First-principles data

Calculations on the (001) facet of SrCuS2 (space group Cmcm, No. 63) (4.5 Å thick) with PBEsol yield a surface energy of 0.61 J m⁻². Calculations on the (10-10) surface of Mg3RhAg2 (space group P-3m1) (11.8 Å film) with BLYP yield a work function Φ of 3.44 eV. Calculations on a neutral H vacancy (site 3 of 3) in LiH3NI (space group P2_1, No. 4) (24-atom host supercell, chemical potentials taken from the elemental phases) with r²SCAN+D3(BJ)-ATM yield a ΔE_f of 2.55 eV. With r2SCAN, we obtain for the (110) surface of PbNbF6 (space group Fm-3m) (9.4 Å film) a mean NN distance of 2.012 Å, a film thickness (nucleus to nucleus) of 8.626 Å and a closest atom–atom distance of 1.874 Å.